First-principles data

| Formula | Method | Remark | Formation energy (gas-phase references: H$_{2}$O, CH$_{4}$, H$_{2}$) [eV] |
|---|---|---|---|
| cyclo[C(CO)CCHCHCH] adsorbed on Pt(111) | r2SCAN+rVV10//rev-vdW-DF2 | the same calculation in rev-vdW-DF2 missed its lab check | 7.77 |